Calculated properties

PBEsol gives the Ru solute atom at the (111) surface of Ir (Fm-3m) (fcc-site adsorption of atomic Ru on the terrace, line density 1 per 8.1 Å of step, non-reconstructed (332) vicinal face with close-packed B steps (triangular risers), 12.5 Å terrace width) a perpendicular distance d_⊥ above the bulk-terminated terrace of 1.74 Å and a minimum Ru-Ir distance of 2.39 Å.